1. Ba₄PbSn₃O₁₂ (Im-3m), neutral Li at an interstitial site (Liᵢ), 40 atoms/cell: GGA-PBEsol computed max. energy gap near E_F 0.669 eV, computed energy of the lowest unoccupied state relative to the highest occupied state 0.000 eV
2. LaYGa₂Al₂ (P-3m1), neutral vacancy on the La sublattice (VLa), 24 atoms/cell: DFT-LDA electronic density of states near the Fermi level (within about 0.4 eV) 0.595 states/eV per atom
3. CsKPdH₆ (F-43m): GGA-PBEsol (remark: doubtful) directional harmonic mean hole mass ⟨1/m_h*⟩⁻¹ 1.985 m_e
4. Ca₅CoO₆ (C2/m), neutral Ca self-interstitial (Caᵢ), relative to the pure elements, supercell of 36 atoms: GGA-PBEsol formation energy 0.07 eV
5. SrFe₂P₂ (I4/mmm): r2SCAN meta-GGA computed energy gap 0.00 eV [measured: band gap = 0 eV (a metal, no gap)]
6. caesium tribromide (R-3m), Se incorporated on the Br sublattice (SeBr) (2-fold site), 1 out of 24: AM05 total spin moment m_s of the cell 0.999 Bohr magnetons, maximum site-projected spin moment 0.419 Bohr magnetons
7. GdCuOSe (P4/nmm), Sb incorporated on the Se sublattice (SbSe), 1 out of 8: HSE06 hybrid DFT computed max. energy gap near E_F 1.589 eV, computed energy of the lowest unoccupied state relative to the highest occupied state 0.000 eV, maximum site-projected spin moment 6.848 Bohr magnetons
8. Sn₂PtS₆ (C2/m), Br incorporated on the S sublattice (BrS) (next to 1 Pt and 2 Sn), 1 out of 18: DFT-LDA (remark: doubtful: it includes the strain energy of another functional's geometry) substitution energy 0.33 eV